* ordered Sc0.5In0.25Ga0.25N (space group No. 25): PW91 (remark: doubtful: it includes the strain energy of another functional's geometry) energy of mixing ΔE_mix (reference states: ScInN2 and ScGaN2, both in space group Pmmn) 30.93 meV per atom